Computed values

| Compound | System | Functional | Remark | Result |
|---|---|---|---|---|
| amorphous Ga-Zn-O with Ga:Zn = 1:2 | Ga atom (bonded to 4 O; 3.44 Å from the defect) at interstitial H (charge -1; as H on metal; nearest metals Zn at 1.6 Å, Zn at 1.7 Å, Zn at 2.9 Å, Ga at 3.0 Å and Zn at 3.2 Å) | HSE06 on r2SCAN geometries | such values missed their lab check; a learned potential made the glass; usually not the lowest form at this charge | ⁷¹Ga QCC (C_Q) 16.5 MHz |
| amorphous InGaZnO4 (cooled at 3 K/ps) | Ga atom (bonded to 5 O; to 4 O without the defect; 2.63 Å from the defect) at interstitial H (charge -1; as a hydroxyl; nearest metals Ga at 2.6 Å, Ga at 2.6 Å, Zn at 3.1 Å, Zn at 3.1 Å and Zn at 3.2 Å) | HSE06 on r2SCAN geometries | such values missed their lab check; a learned potential made the glass; metals trap two of the electrons, and in HSE06 such forms are almost never as stable as charge +1; includes a lasting rearrangement of the glass | ⁷¹Ga QCC (C_Q) 23.5 MHz |
| amorphous Ga-Zn oxide (Ga:Zn = 5:1) | Ga atom (bonded to 4 O; 3.52 Å from the defect) at interstitial H (charge +1; as a hydroxyl; nearest metals Ga at 2.3 Å, Ga at 2.4 Å, Zn at 2.4 Å, Ga at 2.7 Å and Ga at 2.8 Å) | LAK on r2SCAN geometries | such values missed their lab check; a learned potential made the glass | ⁷¹Ga QCC (C_Q) 14.8 MHz |
| amorphous phase of In-Ga-Zn-O with 1:3:2 cation stoichiometry | Ga atom (bonded to 4 O; 3.88 Å from the defect) at interstitial H (charge -1; as a hydroxyl; nearest metals Zn at 2.2 Å, Ga at 2.5 Å, Ga at 2.7 Å, In at 2.8 Å and Ga at 3.0 Å) | r2SCAN meta-GGA | such values missed their lab check; a learned potential made the glass; it may ionize in a larger cell; metals trap two of the electrons, and in HSE06 such forms are almost never as stable as charge +1; includes a lasting rearrangement of the glass | ⁷¹Ga QCC (C_Q) -15.1 MHz; asymmetry parameter η of the electric field gradient tensor 0.57 |
| amorphous In-Ga oxide (In:Ga = 1:2) | Ga atom (bonded to 5 O; 2.41 Å from the defect) at interstitial H (charge -1; as a hydroxyl; nearest metals Ga at 2.4 Å, In at 2.5 Å, In at 2.8 Å, Ga at 2.9 Å and Ga at 3.0 Å) | LAK on r2SCAN geometries | such values missed their lab check; a learned potential made the glass; it may ionize in a larger cell; metals trap two of the electrons, and in HSE06 such forms are almost never as stable as charge +1 | ⁷¹Ga QCC (C_Q) -21.3 MHz |
| amorphous phase of In-Ga-Zn-O with 3:1:2 cation stoichiometry | Ga atom (bonded to 4 O; 3.09 Å from the defect) at an O vacancy (charge +2; the missing O was bonded to 1 In, 1 Ga and 2 Zn; nearest metals Zn at 2.6 Å, Zn at 2.9 Å, Ga at 3.1 Å, In at 3.1 Å and In at 3.4 Å) | HSE06 on r2SCAN geometries | such values missed their lab check; a learned potential made the glass; includes a lasting rearrangement of the glass; the sign means little, as η is near 1 | ⁷¹Ga QCC (C_Q) 11.7 MHz |
| amorphous Ga2O3 | Ga atom (bonded to 5 O; 3.74 Å from the defect) at interstitial H (charge -1; as H on metal; nearest metals Ga at 1.6 Å, Ga at 2.2 Å, Ga at 2.5 Å, Ga at 2.6 Å and Ga at 3.2 Å) | HSE06 on r2SCAN geometries | such values missed their lab check; a learned potential made the glass; usually not the lowest form at this charge; includes a lasting rearrangement of the glass | ⁷¹Ga QCC (C_Q) -18.1 MHz |
| amorphous In-Ga-O with In:Ga = 1:1 | Ga atom (bonded to 5 O; to 4 O without the defect; 2.45 Å from the defect) at interstitial H (charge -1; as a hydroxyl; nearest metals Ga at 2.4 Å, Ga at 2.5 Å, Ga at 2.5 Å, Ga at 2.8 Å and In at 2.9 Å) | LAK on r2SCAN geometries | such values missed their lab check; a learned potential made the glass; it may ionize in a larger cell; metals trap two of the electrons, and in HSE06 such forms are almost never as stable as charge +1; includes a lasting rearrangement of the glass | ⁷¹Ga QCC (C_Q) -19.7 MHz |